Computed values

At the r²SCAN with a full core hole level, an O atom (neighbours Ga at 1.83 Å (which has 4 O), Zn at 1.98 Å (5 O), Zn at 2.02 Å (4 O), In at 2.24 Å (6 O); 2.24 Å from the defect) at an O vacancy (charge +2; the missing O was bonded to 2 Ga and 2 Zn; nearest metals Ga at 2.1 Å, Zn at 2.2 Å, Zn at 2.3 Å, Ga at 2.4 Å and In at 3.4 Å) in a-InGaZnO4 obtained at a quenching rate of 3 K ps⁻¹ (1 eV broadening, energy scale calibrated to ZnO's measured peak) (remark: such values missed their lab check; a learned potential made the glass) shows a photon energy at which the O K-edge absorption cross section first reaches 0.25 Mb of 532.02 eV, an O K-edge XAS centroid (528–548 eV) of 539.12 eV, a 1st peak energy in O K-XANES (of 4 peaks) of 534.7 eV, an O K-edge XAS peak position (peak 2 of 4) of 536.3 eV, a photon energy at the 3rd of 4 O K-edge absorption maxima of 537.9 eV and a location of the 4th of 4 maxima in the O K-edge absorption cross-section of 540.6 eV.
According to r²SCAN with a full core hole, the O atom (of those within 4 Å) whose 1s level changes most at an O vacancy (charge 0) in amorphous Ga-Zn oxide (Ga:Zn = 2:1) (remark: such values missed their lab check; a learned potential made the glass; some sites include a lasting rearrangement of the glass) has an O K-edge XAS onset energy averaged over 32 sites (at a cross section of 0.25 Mb, broadened by 1 eV, aligned to the experimental ZnO peak) of 532.34 eV, an onset energy E_onset of the O K absorption edge at 0.25 Mb (smallest of 32 site values, 1 eV broadening, calibrated against the measured ZnO peak) of 531.36 eV, an upper end of the range of oxygen K-edge onsets across 32 sites (defined at 0.25 Mb, 1 eV spectral broadening, energy axis calibrated with the measured ZnO peak) of 533.18 eV, a SD (1σ) of the O K-edge XANES onset energy over 32 sites of 0.46 eV, a mean O K-edge absorption threshold energy over the 11 sites coordinated to 2 Ga and 1 Zn (defined at 0.25 Mb, 1 eV broadening, energy axis calibrated on the measured ZnO peak) of 532.21 eV and an O K-edge onset for O bonded to 3 Ga (σ = 0.25 Mb, 1 eV broadening, calibrated to expt. ZnO peak, avg. of 13 sites) of 532.58 eV.
At the r²SCAN with half a core hole level, an O atom (neighbours Ga at 1.81 Å (which has 4 O), Ga at 1.81 Å (4 O), Zn at 2.07 Å (4 O); 3.29 Å from the defect) at an O vacancy (charge +2; the missing O was bonded to 2 Ga and 1 Zn; nearest metals Ga at 1.6 Å, Ga at 2.0 Å, Zn at 2.0 Å, Zn at 3.0 Å and Zn at 3.4 Å) in amorphous gallium zinc oxide with an atomic Ga:Zn ratio of 1:1 (1 eV broadening, energy scale calibrated to ZnO's measured peak) (remark: such values missed their lab check; a learned potential made the glass; includes a lasting rearrangement of the glass) shows a photon energy at which the O K-edge absorption cross section first reaches 0.25 Mb of 532.71 eV, an O K-edge XAS centroid (528–548 eV) of 539.46 eV, a 1st peak energy in O K-XANES (of 2 peaks) of 537.1 eV and an O K-edge XAS peak position (peak 2 of 2) of 546.3 eV.
At the LAK with a full core hole on r²SCAN geometries level, an O atom (neighbours Ga at 1.86 Å (which has 4 O), Zn at 2.02 Å (4 O), In at 2.24 Å (5 O), In at 2.43 Å (6 O); 2.14 Å from the defect) at an O vacancy (charge +2; the missing O was bonded to 2 In and 1 Ga; nearest metals In at 2.0 Å, Ga at 2.1 Å, In at 2.7 Å, Zn at 3.1 Å and Ga at 3.1 Å) in amorphous 4:1:1 indium-gallium-zinc oxide (1 eV broadening, energy scale calibrated to ZnO's measured peak) (remark: such values missed their lab check; a learned potential made the glass) shows a photon energy at which the O K-edge absorption cross section first reaches 0.25 Mb of 531.68 eV, an O K-edge XAS centroid (528–548 eV) of 538.34 eV, a 1st peak energy in O K-XANES (of 4 peaks) of 534.0 eV, an O K-edge XAS peak position (peak 2 of 4) of 535.4 eV, a photon energy at the 3rd of 4 O K-edge absorption maxima of 538.1 eV and a location of the 4th of 4 maxima in the O K-edge absorption cross-section of 546.9 eV.
According to r²SCAN with a full core hole, an O atom (neighbours In at 2.11 Å (which has 6 O), In at 2.12 Å (6 O), In at 2.14 Å (6 O), In at 2.34 Å (6 O)) in amorphous In-Ga oxide (In:Ga = 3:1) (defect-free, quenched sample 3, 1 eV broadening, energy scale calibrated to ZnO's measured peak) (remark: such values missed their lab check; a learned potential made the glass) has a photon energy at which the O K-edge absorption cross section first reaches 0.25 Mb of 531.74 eV, an O K-edge XAS centroid (528–548 eV) of 538.37 eV, a 1st peak energy in O K-XANES (of 3 peaks) of 533.5 eV, an O K-edge XAS peak position (peak 2 of 3) of 537.1 eV and a photon energy at the 3rd of 3 O K-edge absorption maxima of 539.9 eV.
According to LAK with a full core hole on r²SCAN geometries, an O atom (neighbours Ga at 1.80 Å (which has 4 O), In at 2.10 Å (5 O), In at 2.16 Å (6 O)) in amorphous In-Ga-Zn oxide (In:Ga:Zn = 3:2:1) (defect-free, quenched sample 6, 1 eV broadening, energy scale calibrated to ZnO's measured peak) (remark: such values missed their lab check; a learned potential made the glass) has a photon energy at which the O K-edge absorption cross section first reaches 0.25 Mb of 532.13 eV, an O K-edge XAS centroid (528–548 eV) of 538.29 eV, a 1st peak energy in O K-XANES (of 2 peaks) of 533.9 eV and an O K-edge XAS peak position (peak 2 of 2) of 536.0 eV.
At the r²SCAN with half a core hole level, an O atom (neighbours In at 2.05 Å (which has 5 O), In at 2.11 Å (6 O), In at 2.12 Å (6 O)) in amorphous In-Zn oxide (In:Zn = 5:1) (defect-free, quenched sample 1, 1 eV broadening, energy scale calibrated to ZnO's measured peak) (remark: such values missed their lab check; a learned potential made the glass) shows a photon energy at which the O K-edge absorption cross section first reaches 0.25 Mb of 531.30 eV, an O K-edge XAS centroid (528–548 eV) of 538.28 eV, a 1st peak energy in O K-XANES (of 2 peaks) of 533.9 eV and an O K-edge XAS peak position (peak 2 of 2) of 538.6 eV.
According to r²SCAN with half a core hole, an O atom (neighbours Ga at 1.84 Å (which has 4 O), In at 2.07 Å (5 O), In at 2.24 Å (6 O)) in amorphous In-Ga oxide (In:Ga = 1:1) (defect-free, quenched sample 6, 1 eV broadening, energy scale calibrated to ZnO's measured peak) (remark: such values missed their lab check; a learned potential made the glass) has a photon energy at which the O K-edge absorption cross section first reaches 0.25 Mb of 531.84 eV, an O K-edge XAS centroid (528–548 eV) of 538.62 eV, a 1st peak energy in O K-XANES (of 3 peaks) of 533.9 eV, an O K-edge XAS peak position (peak 2 of 3) of 536.3 eV and a photon energy at the 3rd of 3 O K-edge absorption maxima of 538.6 eV.
According to r²SCAN with half a core hole, an O atom (of a hydroxyl; neighbours Ga at 1.98 Å (which has 4 O), Zn at 2.26 Å (5 O), In at 2.28 Å (6 O); H at 1.016 Å; 1.02 Å from the defect) at interstitial H (charge +1; as a hydroxyl; nearest metals Ga at 2.3 Å, Zn at 2.5 Å, In at 2.7 Å, Ga at 2.7 Å and Zn at 2.8 Å) in amorphous 2:1:1 indium-gallium-zinc oxide (1 eV broadening, energy scale calibrated to ZnO's measured peak) (remark: such values missed their lab check; a learned potential made the glass) has a photon energy at which the O K-edge absorption cross section first reaches 0.25 Mb of 533.65 eV, an O K-edge XAS centroid (528–548 eV) of 540.14 eV, a 1st peak energy in O K-XANES (of 2 peaks) of 539.5 eV and an O K-edge XAS peak position (peak 2 of 2) of 541.7 eV.
At the r²SCAN with a full core hole level, an O atom (neighbours Ga at 1.82 Å (which has 4 O), Ga at 1.85 Å (4 O), Zn at 2.08 Å (4 O)) in amorphous gallium zinc oxide with an atomic Ga:Zn ratio of 5:1 (defect-free, quenched sample 7, 1 eV broadening, energy scale calibrated to ZnO's measured peak) (remark: such values missed their lab check; a learned potential made the glass) shows a photon energy at which the O K-edge absorption cross section first reaches 0.25 Mb of 532.75 eV, an O K-edge XAS centroid (528–548 eV) of 538.39 eV, a 1st peak energy in O K-XANES (of 4 peaks) of 534.7 eV, an O K-edge XAS peak position (peak 2 of 4) of 536.3 eV, a photon energy at the 3rd of 4 O K-edge absorption maxima of 539.9 eV and a location of the 4th of 4 maxima in the O K-edge absorption cross-section of 544.5 eV.
According to r²SCAN with half a core hole, the mean spectrum of 64 random O atoms in amorphous 1:4:1 indium-gallium-zinc oxide (defect-free, 1 eV broadening, energy scale calibrated to ZnO's measured peak) (remark: such values missed their lab check; a learned potential made the glass) has a photon energy at which the O K-edge absorption cross section first reaches 0.25 Mb of 532.44 eV, an O K-edge XAS centroid (528–548 eV) of 539.13 eV, a 1st peak energy in O K-XANES (of 2 peaks) of 535.4 eV and an O K-edge XAS peak position (peak 2 of 2) of 538.0 eV.
According to r²SCAN with a full core hole, an O atom (of a hydroxyl; neighbours Ga at 1.88 Å (which has 4 O), Zn at 1.98 Å (4 O), Zn at 2.24 Å (5 O); H at 1.003 Å; 1.0 Å from the defect) at interstitial H (charge +1; as a hydroxyl; nearest metals Ga at 2.4 Å, Zn at 2.5 Å, Zn at 2.5 Å, Zn at 2.6 Å and Zn at 2.8 Å) in amorphous gallium zinc oxide with an atomic Ga:Zn ratio of 1:2 (1 eV broadening, energy scale calibrated to ZnO's measured peak) (remark: such values missed their lab check; a learned potential made the glass; includes a lasting rearrangement of the glass) has a photon energy at which the O K-edge absorption cross section first reaches 0.25 Mb of 534.27 eV, an O K-edge XAS centroid (528–548 eV) of 539.64 eV, a 1st peak energy in O K-XANES (of 2 peaks) of 537.1 eV and an O K-edge XAS peak position (peak 2 of 2) of 539.5 eV.
At the LAK with a full core hole on r²SCAN geometries level, an O atom (of a hydroxyl; neighbours Zn at 2.03 Å (which has 4 O), In at 2.16 Å (5 O), In at 2.41 Å (6 O); H at 1.019 Å; 1.02 Å from the defect) at interstitial H (charge +1; as a hydroxyl; nearest metals Zn at 2.4 Å, Zn at 2.4 Å, In at 2.7 Å, In at 2.8 Å and In at 2.8 Å) in amorphous 2:1:3 indium-gallium-zinc oxide (1 eV broadening, energy scale calibrated to ZnO's measured peak) (remark: such values missed their lab check; a learned potential made the glass) shows a photon energy at which the O K-edge absorption cross section first reaches 0.25 Mb of 532.73 eV, an O K-edge XAS centroid (528–548 eV) of 539.57 eV, a 1st peak energy in O K-XANES (of 2 peaks) of 535.1 eV and an O K-edge XAS peak position (peak 2 of 2) of 540.2 eV.
According to LAK with a full core hole on r²SCAN geometries, an O atom (neighbours Ga at 1.84 Å (which has 4 O), In at 2.18 Å (6 O), In at 2.20 Å (5 O); 2.19 Å from the defect) at an O vacancy (charge +2; the missing O was bonded to 2 In and 1 Ga; nearest metals In at 2.0 Å, In at 2.1 Å, Ga at 2.4 Å, In at 2.9 Å and Ga at 3.4 Å) in amorphous indium gallium oxide with an atomic In:Ga ratio of 2:1 (1 eV broadening, energy scale calibrated to ZnO's measured peak) (remark: such values missed their lab check; a learned potential made the glass; includes a lasting rearrangement of the glass) has a photon energy at which the O K-edge absorption cross section first reaches 0.25 Mb of 531.86 eV, an O K-edge XAS centroid (528–548 eV) of 538.35 eV, a 1st peak energy in O K-XANES (of 2 peaks) of 533.6 eV and an O K-edge XAS peak position (peak 2 of 2) of 536.8 eV.
According to r²SCAN with half a core hole, an O atom (neighbours Zn at 1.95 Å (which has 4 O), Ga at 1.98 Å (5 O), Zn at 2.08 Å (4 O), In at 2.48 Å (6 O)) in amorphous 1:1:2 indium-gallium-zinc oxide (defect-free, quenched sample 6, 1 eV broadening, energy scale calibrated to ZnO's measured peak) (remark: such values missed their lab check; a learned potential made the glass) has a photon energy at which the O K-edge absorption cross section first reaches 0.25 Mb of 532.04 eV, an O K-edge XAS centroid (528–548 eV) of 538.57 eV, a 1st peak energy in O K-XANES (of 2 peaks) of 534.7 eV and an O K-edge XAS peak position (peak 2 of 2) of 545.2 eV.
According to LAK with a full core hole on r²SCAN geometries, an O atom (neighbours Ga at 1.93 Å (which has 4 O), Ga at 1.93 Å (4 O), Zn at 1.99 Å (4 O), Zn at 2.16 Å (4 O); 1.76 Å from the defect) at an O vacancy (charge +2; the missing O was bonded to 1 In, 1 Ga and 2 Zn; nearest metals Ga at 2.0 Å, Zn at 2.1 Å, Zn at 2.5 Å, In at 2.7 Å and Ga at 3.5 Å) in amorphous 1:3:2 indium-gallium-zinc oxide (1 eV broadening, energy scale calibrated to ZnO's measured peak) (remark: such values missed their lab check; a learned potential made the glass; includes a lasting rearrangement of the glass) has a photon energy at which the O K-edge absorption cross section first reaches 0.25 Mb of 532.73 eV, an O K-edge XAS centroid (528–548 eV) of 538.63 eV, a 1st peak energy in O K-XANES (of 3 peaks) of 535.2 eV, an O K-edge XAS peak position (peak 2 of 3) of 538.0 eV and a photon energy at the 3rd of 3 O K-edge absorption maxima of 545.1 eV.